HSE06 predicts that Be<sub>4</sub>RbAs<sub>3</sub> in P4/mmm (lattice fixed to that of CsBe<sub>4</sub>As<sub>3</sub>) has a conduction-band effective mass of 0.38 mₑ.

TASK predicts that NbBiCa<sub>2</sub>O<sub>6</sub> in C2/m has a conduction-band effective mass of 0.52 mₑ.